DFT results

InCuPd$_4$ (space group P3m1) by MS1 (remark: doubtful: a missing or small moment may come from starting with too little spin, or none) => largest spin moment on one atom 0.001 μB
MoNa$_2$F$_5$ (space group P4/mmm) by DFT (PBEsol) (remark: not the ground state) => largest spin moment on one atom 1.823 μB
CuZnCa$_4$O$_6$ (space group C2/m) by hybrid DFT (HSE06) => largest spin moment on one atom 0.625 μB
NiCuBa$_2$O$_4$ (space group C2/m) by hybrid DFT (HSE06) => largest spin moment on one atom 0.652 μB
K2CrOCl5 (space group Cm) by DFT (PBEsol) => largest spin moment on one atom 0.851 μB
CuRb$_2$Br$_3$Cl (space group Amm2) by DFT (r2SCAN) (remark: not the ground state) => largest spin moment on one atom 0.499 μB
VInSbF6 (space group P3), +1% biaxial strain in the (0001) plane by DFT (LDA) => largest spin moment on one atom 2.975 μB
ZnNiBaF$_6$ (space group P312) by PBEsol+SOC => largest spin moment on one atom 1.668 μB, largest orbital moment on one atom, in size 0.163 μB
CoK$_2$F$_2$Br$_2$ (space group C2/m) by DFT (r2SCAN) => largest spin moment on one atom 2.558 μB
VRb$_2$Cl$_3$F (space group Immm), +2.4% strain along [001], no Poisson relaxation by PBE0-1/3 (remark: not the ground state) => largest spin moment on one atom 2.697 μB
VHfI$_6$ (space group C2/m) by mBEEF => largest spin moment on one atom 2.565 μB
MnRb$_2$Cl$_4$ (space group I4/mmm) by DFT (r2SCAN) => largest spin moment on one atom 4.513 μB; vs measured: ordered moment = 4.4 μB (tetragonal, for Mn, 4.2 K)
CaMnSi2O6 (space group R-3) by PBEsol+U => largest spin moment on one atom 4.642 μB
AuCoSr$_2$P$_2$ (space group P$\bar{6}$m2) by PBEsol+SOC (remark: doubtful) => largest spin moment on one atom 1.036 μB
V$_2$LuErO$_8$ (space group I$\bar{4}$) by DD-RSH-CAM => largest spin moment on one atom 2.953 μB
FeO$_2$ (space group P4$_2$nm), -0.8% [100] uniaxial strain by mTASK => largest spin moment on one atom 3.398 μB